DFT results

RuAl2 [I4/mmm], holes; HSE06 + SOC; thermoelectric power at 900 K and a carrier density of 1e+18 cm⁻³ 198 μV/K; thermoelectric power at 900 K and a carrier density of 1e+19 cm⁻³ 260 μV/K; thermoelectric power at 900 K and a carrier density of 1e+20 cm⁻³ 216 μV/K; thermoelectric power at 900 K and a carrier density of 1e+21 cm⁻³ 105 μV/K
uranium difluoride dioxide (UO2F2) [R-3m], electron carriers; HSE06 + SOC (remark: The electrons are so heavy that they may hop rather than move in bands, which the calculation assumes); thermoelectric power at 900 K and a carrier density of 1e+18 cm⁻³ -909 μV/K; thermoelectric power at 900 K and a carrier density of 1e+19 cm⁻³ -711 μV/K; thermoelectric power at 900 K and a carrier density of 1e+20 cm⁻³ -512 μV/K; thermoelectric power at 900 K and a carrier density of 1e+21 cm⁻³ -313 μV/K